Computed values

MgHgCd2Se4 in I-4, SL with (m, n) = (1, 1); r2SCAN meta-GGA; hole conductivity effective mass (directional harmonic mean): 0.276 m_0
Sr2OTe in P4/nmm; r2SCAN meta-GGA; hole conductivity effective mass (directional harmonic mean): 0.711 m_0
α-gallium nitride; r²SCAN+D4; hole conductivity effective mass (directional harmonic mean): 0.440 m_0 [expt.: hole mass 0.6 m_e (hexagonal, 298 K)]
fergusonite lutetium niobate in C2/c; r2SCAN meta-GGA; hole conductivity effective mass (directional harmonic mean): 1.814 m_0
Zn4S2TeSe in I-4, SL with (m, n) = (1, 1); r2SCAN meta-GGA; hole conductivity effective mass (directional harmonic mean): 0.388 m_0
Cd2HgSe2Te in Imm2; r2SCAN meta-GGA; hole conductivity effective mass (directional harmonic mean): 0.107 m_0
Hg2Mg4S2Te3Se in Cm; DFT (PBEsol) (remark: doubtful: the gap is so narrow that the bands may be inverted); hole conductivity effective mass (directional harmonic mean): 0.131 m_0
zircon-type gadolinium arsenate; r2SCAN meta-GGA (remark: doubtful); hole conductivity effective mass (directional harmonic mean): 2.237 m_0
Y2CS in R3m; SCAN; hole conductivity effective mass (directional harmonic mean): 0.429 m_0
HgCN2 in R-3m; r²SCAN+D3(BJ) (remark: doubtful); hole conductivity effective mass (directional harmonic mean): 0.690 m_0
LiBa2CuO4 in P4/mmm; DFT (PBEsol) (remark: doubtful: the gap is so narrow that the bands may be inverted); hole conductivity effective mass (directional harmonic mean): 1.096 m_0
GeSSe in C2/m; SCAN+rVV10; hole conductivity effective mass (directional harmonic mean): 1.491 m_0
BaSrLa2N2O2 in R3m, 1 + 1 superlattice; DFT (PBEsol); hole conductivity effective mass (directional harmonic mean): 1.496 m_0
PbSnSSe in Cm; rev-vdW-DF2; hole conductivity effective mass (directional harmonic mean): 0.223 m_0
K6OSeS in P3m1, SL with (m, n) = (1, 1); mTASK (remark: doubtful); hole conductivity effective mass (directional harmonic mean): 8.287 m_0
HfTiS4 in P-3m1, SL with (m, n) = (4, 4); r²SCAN+D3(BJ) (remark: doubtful); hole conductivity effective mass (directional harmonic mean): 2.552 m_0